First-principles data

[WC] rhombohedral ordered Ta0.5Nb0.5C (11-20) surface [R-3m], 7.9 Å thin film: density of states within about 0.2 eV of the Fermi level = 0.469 states/eV per atom
[DFT (PBE)] rock-salt NbC [Fm-3m]: density of states within about 0.2 eV of the Fermi level = 0.370 states/eV per atom, mean Fermi velocity = 8.035 10⁵ m/s
[DFT (LDA)] TiSi, (100) thin film, thickness t ≈ 7 Å: density of states within about 0.2 eV of the Fermi level = 0.707 states/eV per atom
[r²SCAN+D3(BJ)] monoclinic ordered Zr0.25Ti0.75N (010) surface [C2/m], 6.1 Å thin film: density of states within about 0.2 eV of the Fermi level = 0.476 states/eV per atom
[DFT (PBEsol)] orthorhombic Ta2W (010) surface [Fmmm], 4.6 Å thin film: density of states within about 0.2 eV of the Fermi level = 1.270 states/eV per atom
[DFT (PBEsol)] CoNiAl2 [Pmma]: density of states within about 0.2 eV of the Fermi level = 0.556 states/eV per atom
[DFT (PBE)] orthorhombic NiHfSi2 (100) surface [Pmn21], 5.8 Å thin film: density of states within about 0.2 eV of the Fermi level = 0.607 states/eV per atom
[DFT (r2SCAN)] V2CSi [R-3m], (11-20) surface, 5.7 Å film: density of states within about 0.2 eV of the Fermi level = 0.748 states/eV per atom
[DFT (LDA)] orthorhombic TiOBr [Pmmn], 2D sheet, 2L: density of states within about 0.2 eV of the Fermi level = 0.470 states/eV per atom
[PBE+U] CuZnO2 [P3m1], (11-20) surface, 4.8 Å film: density of states within about 0.2 eV of the Fermi level = 0.636 states/eV per atom
[DFT (PBE)] 4H-Ag [P63/mmc], (0001) surface, 16.9 Å film: density of states within about 0.2 eV of the Fermi level = 0.293 states/eV per atom
[DFT (PBEsol)] Ta3CN2 [Amm2], (010) surface, 13.7 Å film: density of states within about 0.2 eV of the Fermi level = 0.373 states/eV per atom
[DFT (PBE)] hexagonal close-packed Pd (10-10) surface, 11.8 Å thin film: density of states within about 0.2 eV of the Fermi level = 2.083 states/eV per atom
[DFT (PBE)] rhombohedral NbTiCN (11-20) surface [R3m], 6.1 Å thin film: density of states within about 0.2 eV of the Fermi level = 0.429 states/eV per atom
[DFT (LDA)] tetragonal Al2RuNbTi (110) surface [I4mm], 6.5 Å thin film: density of states within about 0.2 eV of the Fermi level = 0.618 states/eV per atom
[DFT (PBEsol)] orthorhombic Fe2SrO3 [Cmmm]: density of states within about 0.2 eV of the Fermi level = 0.739 states/eV per atom, spin polarisation near the Fermi level = -63.57 %, largest spin moment on one atom = 2.456 μB
[PBE+D3(BJ)] NbSe2 [P63/mmc], sheet, 3 layers: density of states within about 0.2 eV of the Fermi level = 0.861 states/eV per atom
[DFT (PBE)] monoclinic ordered W0.6Mo0.4 [C2/m]: density of states within about 0.2 eV of the Fermi level = 0.523 states/eV per atom
[DFT (PBEsol)] tetragonal Sn3Au [P4/mmm] (remark: doubtful): density of states within about 0.2 eV of the Fermi level = 0.527 states/eV per atom, mean Fermi velocity = 9.525 10⁵ m/s
[DFT (PBEsol)] ScTiN2 [Pmmn]: density of states within about 0.2 eV of the Fermi level = 0.305 states/eV per atom
[DFT (PBEsol)] Pt [Fm-3m], (110) surface, 9.8 Å film: density of states within about 0.2 eV of the Fermi level = 1.923 states/eV per atom
[DFT (r2SCAN)] TiHfGeSi3, (100) thin film, ~9 Å thick, indexed on the ordered crystal's axes, outermost Ge replaced by Pd: density of states within about 0.2 eV of the Fermi level = 0.491 states/eV per atom
[revPBE] monoclinic SnIn [C2/m]: density of states within about 0.2 eV of the Fermi level = 0.480 states/eV per atom, mean Fermi velocity = 12.40 10⁵ m/s
[DFT (PBEsol)] monoclinic Mo3WTa [Cm]: density of states within about 0.2 eV of the Fermi level = 0.469 states/eV per atom
[DFT (r2SCAN)] tetragonal Co2CaP2 (100) surface [I4/mmm], 3.8 Å thin film: density of states within about 0.2 eV of the Fermi level = 0.596 states/eV per atom, spin polarisation near the Fermi level = -54.08 %, largest spin moment on one atom = 0.725 μB
[DFT (PBE)] hexagonal Al5Mo (10-10) surface [P6322], 8.5 Å thin film: density of states within about 0.2 eV of the Fermi level = 0.528 states/eV per atom
[DFT (PBE)] CuTiO2 [R-3m], (11-20) surface, 8.7 Å film: density of states within about 0.2 eV of the Fermi level = 0.578 states/eV per atom
[optB88-vdW] orthorhombic Al2W (100) surface [Cmmm], 3.7 Å thin film: density of states within about 0.2 eV of the Fermi level = 0.784 states/eV per atom
[DFT (PBE)] CoCu2 [Fm-3m], (111) surface, 6.4 Å film (remark: doubtful: the cells may differ in a second way, such as a distortion that only some of them made, so their differences needn't come from the stated change): density of states within about 0.2 eV of the Fermi level = 1.474 states/eV per atom, spin polarisation near the Fermi level = -74.94 %, largest spin moment on one atom = 1.812 μB
[RPBE] monoclinic Ni2Co2Fe [C2/m]: density of states within about 0.2 eV of the Fermi level = 1.030 states/eV per atom, spin polarisation near the Fermi level = -70.51 %, largest spin moment on one atom = 2.545 μB
[DFT (r2SCAN)] tetragonal CrWNb2N2 (110) surface [P4mm], 6.5 Å thin film (remark: doubtful): density of states within about 0.2 eV of the Fermi level = 0.482 states/eV per atom
[DFT (LDA)] tetragonal ordered Al0.5In0.5 (101) surface [P4/mmm], 7.7 Å thin film: density of states within about 0.2 eV of the Fermi level = 0.430 states/eV per atom